formula & case & functional & ionization potential [eV] \\
\hline
ScYN$_{2}$ & (100) film, ~8 Å slab cut parallel to {110} of the cubic parent structure, with Ga occupying the outermost Y sites & DFT-PBEsol & 4.5 \\
2H-AlCuO$_{2}$ & (11$\bar{2}$0)-oriented surface, 4.3 Å thick film & WC & 4.9 \\